Computed values

1. Ba2SrNa (space group F-43m), with the lattice vectors of Ba2SrCa: rev-vdW-DF2 (remark: doubtful) average Fermi velocity 2.483 10⁵ m/s
2. AuCu2Zn (space group Pmmm): optB88-vdW average Fermi velocity 10.06 10⁵ m/s
3. RuRhGa2 (space group Fm-3m): PBEsol (remark: doubtful) average Fermi velocity 7.713 10⁵ m/s
4. HfPt2Zn (space group P4/mmm): OFR2 (remark: doubtful) average Fermi velocity 4.388 10⁵ m/s